{"compound": "reaction Ru(C2H5)Cp(CO)2* + O* → Ru(C2H5)Cp(CO)* + CO2* on Ru(0001)", "method": "RPBE//rev-vdW-DF2", "remark": "the saddle is only one stage's, and another may be higher; DFT didn't follow the whole path", "activation barrier from the separately adsorbed reactants [eV]": 1.62}
{"compound": "the reaction cyclo[CCH2CH(O)CHCHCH]* + O* → cyclo[CCHCH(O)CHCHCH]* + OH* on Mo(110)", "method": "optB88-vdW//rev-vdW-DF2", "remark": "the same calculation in rev-vdW-DF2 missed its lab check", "activation barrier from the separately adsorbed reactants [eV]": 1.55}
{"compound": "AlH3Br + TaBr4 → TaHBr4 + AlH2Br reaction with all species adsorbed on Al-terminated Al3Ta(110)", "method": "r2SCAN+rVV10//rev-vdW-DF2", "remark": "the same calculation in rev-vdW-DF2 missed its lab check", "activation barrier from the separately adsorbed reactants [eV]": 1.06}
{"compound": "the reaction NH2* + O* → NH* + OH* on Al/Rh-terminated RhAl(110)", "method": "r2SCAN+rVV10//rev-vdW-DF2", "remark": "the same calculation in rev-vdW-DF2 missed its lab check", "activation barrier from the separately adsorbed reactants [eV]": 1.15}
{"compound": "the reaction CH3CH2OH* + F* → CH3CH2O* + HF* on Ir(111)", "method": "rev-vdW-DF2", "remark": "this method missed its lab check; a lower minimum lies just before the saddle; the top lies below the separated reactants or products", "activation barrier from the separately adsorbed reactants [eV]": 0.14}
{"compound": "reaction NH3* + Cl* → NH2* + HCl* on the Ni/Si-terminated NiSi(111) surface", "method": "rev-vdW-DF2", "remark": "this method missed its lab check", "activation barrier from the separately adsorbed reactants [eV]": 1.44}
{"compound": "reaction HI* + O* → OH* + I* on Si-terminated hexagonal MoSi2(10-11)", "method": "optB88-vdW//rev-vdW-DF2", "remark": "the same calculation in rev-vdW-DF2 missed its lab check", "activation barrier from the separately adsorbed reactants [eV]": 0.13}
{"compound": "the reaction N(CH3)2* + NH3* → HN(CH3)2* + NH2* on N-terminated ε-TaN(10-11)", "method": "optB88-vdW//rev-vdW-DF2", "remark": "the same calculation in rev-vdW-DF2 missed its lab check", "activation barrier from the separately adsorbed reactants [eV]": 1.12}